Calculated properties

[r²SCAN] Cu5PtLa2 in #63: worst-axis resistivity scaling figure of merit ρ_0 × λ = 35.4 ×10⁻¹⁶ Ω m²